{"formula": "Pt1 S4 Zr1", "sg": "P2/m, no. 10", "case": "+1.2% axial strain in the [010] direction", "xc": "PBE+D3(BJ)", "computed Eg^dir [eV]": 0.839}